Calculated properties

According to a mean-field microkinetic model on optB88-vdW//rev-vdW-DF2 (worse than guessing on published processes), Pt thermal ALD on Pt(111) with Pt(CH2CHCH2)2 as the precursor and N2O as the co-reactant (doses: 10 Pa for 2 s then 100 Pa for 10 s, with 5 s purges) (remark: this model missed its lab check; the precursor already loosens a ligand as it lands; the model has no sink for the precursor's carbon, so any that stays limits growth; unlimited, CVD-like growth from an endless supply of gas, with solid C favoured; not yet steady) has a net Pt growth per cycle (100 °C) of 9.6 atoms/nm² and a net Pt growth per cycle (200 °C) of 56 atoms/nm².